Computed values

formula & space group & system & method & remark & result \\
\hline
trigonal PbCo₂F₆ & P3̄1m, No. 162 & neutral fluorine vacancy (V_F), 27 atoms/cell & r²SCAN & - & mean outward shift of the defect site's first shell of neighbours -0.296 Å; largest shift of a host atom 0.474 Å \\
cubic CaLaInSn & F4̄3m, No. 216 & neutral calcium-on-tin antisite (Ca_Sn), 32 atoms/cell & r²SCAN & - & mean outward shift of the defect site's first shell of neighbours 0.185 Å; largest shift of a host atom 0.252 Å \\
trigonal NbSi₄C₅ & P3m1, No. 156 & neutral silicon vacancy (V_Si) (site 4 of 4), 70 atoms/cell & r²SCAN & - & mean outward shift of the defect site's first shell of neighbours 0.224 Å; largest shift of a host atom 0.243 Å \\
tetragonal WMoSi₂ & P4mm, No. 99 & neutral molybdenum-on-tungsten antisite (Mo_W), 32 atoms/cell & r²SCAN & - & mean outward shift of the defect site's first shell of neighbours -0.001 Å; largest shift of a host atom 0.006 Å \\
trigonal GaAl₅N₆ & P3m1, No. 156 & neutral nitrogen vacancy (V_N) (site 4 of 6), 48 atoms/cell & r²SCAN & - & mean outward shift of the defect site's first shell of neighbours -0.033 Å; largest shift of a host atom 0.069 Å \\
tetragonal La₂Pt₃Zn₄In & P4̄m2, No. 115 & neutral zinc-on-platinum antisite (Zn_Pt) (8-fold site), 30 atoms/cell & r²SCAN & - & mean outward shift of the defect site's first shell of neighbours 0.028 Å; largest shift of a host atom 0.092 Å \\
In4Bi3 & R-3 & neutral In vacancy (site 2 of 3), 28-atom cell & r²SCAN & - & mean outward shift of the defect site's first shell of neighbours 0.011 Å; largest shift of a host atom 0.729 Å \\
orthorhombic In₅AlP₆ & Pmm2, No. 25 & neutral aluminum-on-indium antisite (Al_In) (site 3 of 3), 24 atoms/cell & r²SCAN & - & mean outward shift of the defect site's first shell of neighbours -0.140 Å; largest shift of a host atom 0.146 Å \\
monoclinic CoVS₃ & P2₁/m, No. 11 & neutral sulfur vacancy (Vac_S) (4-fold site), 30 atoms/cell & r2SCAN+rVV10 & doubtful & mean outward shift of the defect site's first shell of neighbours 0.063 Å; largest shift of a host atom 0.259 Å \\
orthorhombic HfZr₃O₈ & C222, No. 21 & neutral zirconium vacancy (V_Zr) (site 1 of 2), 36 atoms/cell & HSE & - & mean outward shift of the defect site's first shell of neighbours 0.210 Å; largest shift of a host atom 0.340 Å \\
Ca2Pt4ZnSn3 & P-4m2 & neutral Ca vacancy, 30-atom cell & r²SCAN & - & mean outward shift of the defect site's first shell of neighbours -0.009 Å; largest shift of a host atom 0.170 Å \\
Ti2WTa2C5 & R-3m & neutral Ti vacancy, 40-atom cell & r²SCAN & - & mean outward shift of the defect site's first shell of neighbours 0.042 Å; largest shift of a host atom 0.120 Å \\
tetragonal In₉Sn₂Bi & P4/mmm, No. 123 & neutral bismuth-on-tin antisite (Bi_Sn), 24 atoms/cell & r²SCAN & - & mean outward shift of the defect site's first shell of neighbours 0.018 Å \\
orthorhombic GaSI & Pmn2₁, No. 31 & neutral sulfur vacancy (V_S), 36 atoms/cell & r2SCAN+D3(BJ) & - & mean outward shift of the defect site's first shell of neighbours -0.346 Å; largest shift of a host atom 0.700 Å \\
cubic Zr₃InB & Pm3̄m, No. 221 & neutral zirconium vacancy (V_Zr), 35 atoms/cell & r²SCAN & - & mean outward shift of the defect site's first shell of neighbours -0.007 Å; largest shift of a host atom 0.215 Å \\
ScAlN2 & P2/m & neutral Al vacancy (site 1 of 2), 48-atom cell & r²SCAN & - & mean outward shift of the defect site's first shell of neighbours 0.189 Å; largest shift of a host atom 0.238 Å \\
hexagonal Ti₂VC & P6₃/mmc, No. 194 & neutral vanadium-on-titanium antisite, 32 atoms/cell & r²SCAN & - & mean outward shift of the defect site's first shell of neighbours -0.040 Å \\
trigonal HfTi₃C₂ & P3̄m1, No. 164 & neutral titanium-on-hafnium antisite (Ti_Hf), 36 atoms/cell & r²SCAN & - & mean outward shift of the defect site's first shell of neighbours -0.034 Å; largest shift of a host atom 0.034 Å \\
CrNi6Sb & P4/mmm & neutral Ni vacancy (next to 4 Cr and 8 Ni), 32-atom cell & r²SCAN & - & mean outward shift of the defect site's first shell of neighbours -0.027 Å; largest shift of a host atom 0.031 Å \\
tetragonal YPdBC & P4/nmm, No. 129 & neutral palladium-on-yttrium antisite (Pd_Y), 32 atoms/cell & r²SCAN & - & mean outward shift of the defect site's first shell of neighbours 0.073 Å; largest shift of a host atom 0.143 Å \\
γ-lead tetragermanate & - & neutral oxygen vacancy (V_O) (site 2 of 5), 28 atoms/cell & r²SCAN & - & mean outward shift of the defect site's first shell of neighbours -0.111 Å; largest shift of a host atom 0.390 Å \\
trigonal Ti₂Rh₃Cu & P3̄m1, No. 164 & neutral titanium-on-copper antisite (Ti_Cu), 36 atoms/cell & r²SCAN & - & mean outward shift of the defect site's first shell of neighbours 0.008 Å; largest shift of a host atom 0.122 Å \\
rhombohedral Co₃GaAl₃ & R3̄m, No. 166 & neutral gallium-on-cobalt antisite (Ga_Co), 28 atoms/cell & GGA-PBEsol & - & mean outward shift of the defect site's first shell of neighbours 0.092 Å; largest shift of a host atom 0.110 Å \\
PdIn2 & I4/mcm & neutral Pd vacancy, 24-atom cell & r²SCAN & - & mean outward shift of the defect site's first shell of neighbours -0.043 Å; largest shift of a host atom 0.055 Å \\
trigonal TiMoSiC₃ & P3m1, No. 156 & neutral carbon-on-silicon antisite (C_Si) (site 1 of 2), 48 atoms/cell & r²SCAN & - & mean outward shift of the defect site's first shell of neighbours -0.197 Å; largest shift of a host atom 0.343 Å \\
trigonal Hf₅VC₂N₄ & P3m1, No. 156 & neutral nitrogen-on-carbon antisite (N_C) (next to 3 Hf and 3 V), 48 atoms/cell & r²SCAN & doubtful & mean outward shift of the defect site's first shell of neighbours 0.070 Å \\
trigonal TiPt₂S₂Se₄ & P3̄m1, No. 164 & neutral selenium vacancy (V_Se) (site 2 of 2), 36 atoms/cell & r2SCAN+D3(BJ) & - & mean outward shift of the defect site's first shell of neighbours 0.018 Å; largest shift of a host atom 0.062 Å \\
monoclinic Mg₂Cd₂HgTe₅ & C2, No. 5 & neutral tellurium vacancy (V_Te) (next to 1 Cd, 1 Hg and 2 Mg), 30 atoms/cell & HSE & - & mean outward shift of the defect site's first shell of neighbours -0.176 Å; largest shift of a host atom 1.854 Å \\
orthorhombic Ga₂STe₂ & Imm2, No. 44 & neutral sulfur-on-tellurium antisite (S_Te), 35 atoms/cell & r²SCAN & - & mean outward shift of the defect site's first shell of neighbours -0.166 Å; largest shift of a host atom 0.215 Å \\
orthorhombic Zn₆S₅Se & C222, No. 21 & neutral sulfur vacancy (V_S) (site 2 of 3), 24 atoms/cell & HSE & - & mean outward shift of the defect site's first shell of neighbours -0.066 Å; largest shift of a host atom 0.657 Å \\
rhombohedral Li₂AgBiCl₆ & R3, No. 146 & neutral bismuth-on-lithium antisite (Bi_Li) (site 2 of 2), 30 atoms/cell & r²SCAN & - & mean outward shift of the defect site's first shell of neighbours 0.230 Å; largest shift of a host atom 1.212 Å \\
Ag4BiSb & F-43m & neutral Ag vacancy, 24-atom cell & r²SCAN & - & mean outward shift of the defect site's first shell of neighbours -0.071 Å; largest shift of a host atom 0.423 Å \\